DFT results

## MgPt2Ni in I4/mmm, (100) surface, 5.9 Å film
DFT-r2SCAN results
mean nearest-neighbour distance: 2.611 Å
film thickness (nucleus to nucleus): 4.319 Å
smallest interatomic separation: 2.540 Å

## (11-20) La6Co2Ni surface in P-31m, t_film = 10.3 Å
DFT-PBEsol results
mean nearest-neighbour distance: 2.625 Å
film thickness (nucleus to nucleus): 8.747 Å
smallest interatomic separation: 2.450 Å

## Mn3N in P-6m2, (11-20) surface, 6.4 Å film
DFT-r2SCAN results
remark: doubtful
mean nearest-neighbour distance: 2.070 Å
film thickness (nucleus to nucleus): 6.077 Å
smallest interatomic separation: 1.932 Å

## Sc6RuCo in I4/mmm, (100) surface, 11.1 Å film
DFT-PBEsol results
mean nearest-neighbour distance: 2.732 Å
film thickness (nucleus to nucleus): 8.926 Å
smallest interatomic separation: 2.478 Å

## (100) Ti3GaN surface in P4/mbm, t_film = 14.1 Å
DFT-r2SCAN results
mean nearest-neighbour distance: 2.151 Å
film thickness (nucleus to nucleus): 13.27 Å
smallest interatomic separation: 1.866 Å

## (010) ScHf2NiCu2Al3 surface in Amm2, t_film = 5.6 Å
DFT-r2SCAN results
mean nearest-neighbour distance: 2.486 Å
film thickness (nucleus to nucleus): 4.237 Å
smallest interatomic separation: 2.451 Å

## (11-20) Sc2TeSe surface in P63/mmc, t_film = 5.8 Å
DFT-r2SCAN results
mean nearest-neighbour distance: 2.646 Å
film thickness (nucleus to nucleus): 4.493 Å
smallest interatomic separation: 2.547 Å

## (10-10) VGaO3 surface in P63/mmc, t_film = 10.9 Å
DFT-r2SCAN results
mean nearest-neighbour distance: 1.909 Å
film thickness (nucleus to nucleus): 10.20 Å
smallest interatomic separation: 1.791 Å

## (10-10) La3RhPt2Sn3 surface in P-62m, t_film = 19.7 Å
DFT-r2SCAN results
mean nearest-neighbour distance: 2.900 Å
film thickness (nucleus to nucleus): 18.31 Å
smallest interatomic separation: 2.760 Å

## (100) Ta4Cr surface in I4/m, t_film = 3.6 Å
DFT-r2SCAN results
mean nearest-neighbour distance: 2.676 Å
film thickness (nucleus to nucleus): 2.264 Å
smallest interatomic separation: 2.625 Å

## YNiGe3 in Cmmm, (100) surface, 8.1 Å film
DFT-r2SCAN results
mean nearest-neighbour distance: 2.464 Å
film thickness (nucleus to nucleus): 6.393 Å
smallest interatomic separation: 2.259 Å

## (11-20) KZnP surface in P63/mmc, t_film = 10.1 Å
DFT-HSE06 results
mean nearest-neighbour distance: 2.595 Å
film thickness (nucleus to nucleus): 8.894 Å
smallest interatomic separation: 2.200 Å

## (001) MgCuP surface in P4/nmm, t_film = 18.3 Å
DFT-HSE06 results
mean nearest-neighbour distance: 2.517 Å
film thickness (nucleus to nucleus): 16.22 Å
smallest interatomic separation: 2.438 Å

## AgIBr2 in C2/m, (100) surface, 7.4 Å film
DFT-r2SCAN results
mean nearest-neighbour distance: 2.737 Å
film thickness (nucleus to nucleus): 6.198 Å
smallest interatomic separation: 2.707 Å

## MoInO4 in Cmmm, (010) surface, 10.2 Å film
DFT-r2SCAN results
mean nearest-neighbour distance: 1.987 Å
film thickness (nucleus to nucleus): 9.141 Å
smallest interatomic separation: 1.885 Å

## (010) PtSeTe surface in P21/m, t_film = 7.8 Å
DFT-PBEsol results
mean nearest-neighbour distance: 2.490 Å
film thickness (nucleus to nucleus): 6.048 Å
smallest interatomic separation: 2.381 Å

## (11-20) RuPt2Al4 surface in R-3m, t_film = 10.5 Å
DFT-r2SCAN results
mean nearest-neighbour distance: 2.529 Å
film thickness (nucleus to nucleus): 8.432 Å
smallest interatomic separation: 2.507 Å

## Hf2RuSi2 in P4/mbm, (100) surface, 12.5 Å film
DFT-r2SCAN results
mean nearest-neighbour distance: 2.545 Å
film thickness (nucleus to nucleus): 11.49 Å
smallest interatomic separation: 2.421 Å

## (10-10) Zr2TiN surface in P63/mmc, t_film = 11.0 Å
DFT-r2SCAN results
mean nearest-neighbour distance: 2.361 Å
film thickness (nucleus to nucleus): 9.615 Å
smallest interatomic separation: 2.181 Å

## (110) AgCuAu2Sn2 surface in Cmme, t_film = 10.6 Å
DFT-r2SCAN results
mean nearest-neighbour distance: 2.687 Å
film thickness (nucleus to nucleus): 8.612 Å
smallest interatomic separation: 2.625 Å

## (11-20) CsLaSTe surface in R3m, t_film = 8.9 Å
DFT-HSE06 results
mean nearest-neighbour distance: 3.027 Å
film thickness (nucleus to nucleus): 7.598 Å
smallest interatomic separation: 2.722 Å

## (110) Sc5Sb4S surface in I4/mmm, t_film = 5.7 Å
DFT-r2SCAN results
mean nearest-neighbour distance: 2.780 Å
film thickness (nucleus to nucleus): 3.499 Å
smallest interatomic separation: 2.499 Å

## TiTaSn, film with its surfaces parallel to the (001) planes, thickness of about 7 Å, with substitution of the outermost Sn by Pb
DFT-PBEsol results
mean nearest-neighbour distance: 2.810 Å
distance between the outermost atomic planes: 4.886 Å
nearest-neighbour distance from a substitution site to the rest of the slab: 2.818 Å

## (11-20) CoPdNi2 surface in P3m1, t_film = 5.1 Å
DFT-PBEsol results
mean nearest-neighbour distance: 2.387 Å
film thickness (nucleus to nucleus): 4.210 Å
smallest interatomic separation: 2.324 Å